formula; space group; functional; volume [A^3/atom]
orthorhombic KPbF2Br; Cmcm; PET-MAD-S 1.6 (machine-learned potential); 23
tetragonal ordered Cd0.2Zn0.8S0.2Se0.8; I-4m2; HSE06 hybrid DFT; 24
orthorhombic RbO2I; Cmcm; DFT (PBEsol); 21
tetragonal Sr4CaCdPNBi2; P4mm; DFT (PBEsol); 29
tetragonal SrPdAgSi2; I-4m2; PET-OMat-S (machine-learned potential); 20
orthorhombic TiVNi2Si2Ge2; Fmmm; r2SCAN meta-GGA; 13
tetragonal Ca4PdAg; P4/mcc; r2SCAN meta-GGA; 29
monoclinic V6BC3; C2/m; MACE-MPA-0 (machine-learned potential); 10
FeCoPd2Ni5; Cm; r2SCAN+rVV10; 12
cubic SnS2; Fd-3m; DFT (PBEsol); 23
tetragonal VNi5As; P4/mmm; DFT (PBEsol); 12
Ca2SnSe4; Pbam; r2SCAN meta-GGA; 26
orthorhombic MnPt4Zn3; Pmmm; r2SCAN+rVV10; 14
monoclinic Mg2GaAl2; P2/m; r2SCAN meta-GGA; 18
orthorhombic SrCaCdP2; Cmc2_1; r2SCAN meta-GGA; 25
Hf3Co6B3SiGe2; Fmm2; HSE06 hybrid DFT; 12
Ba5SrZrO8; Immm; rigid-ion Morse (force field); 21
MgCd3AsSe2I; P1; DFT (PBEsol); 30
chalcopyrite MgSiAs2; -; DFT (PBEsol); 23
In6AlGaSb8; Amm2; SevenNet-l3i5+D3(BJ) (machine-learned potential); 33
ReW2Ni12; I4/m; HSE06 hybrid DFT; 11
monoclinic ordered Hf1.5Zr1.5CP; Cm; DFT (PBEsol); 16
Ba3Cu2O6; I4/mmm; DFT (PBEsol); 15
monoclinic Ni6Cu2SnPb11; Pm; DFT (PBEsol); 21